Calculated properties

We ran GGA-PBEsol on Zr2GaSe3S (space group C2/m) and found that its cell volume per atom is 24.4 Å3/atom.
When SrGaSi (space group P-6m2) is calculated with PET-OMAD-S (machine-learned potential), the cell volume per atom is 23.1 Å3/atom.
When the Ca2AuGe2 (0 1 0) surface (space group C2/m) (6.6 Å film) is calculated with PET-MAD-S 1.6 (machine-learned potential), the surface energy σ is 1.07 J m⁻².
We ran MACE-MPA-0 (machine-learned potential) on Hf5Fe4Cu (space group P4/mmm) and found that its E_form is -0.28 eV atom⁻¹.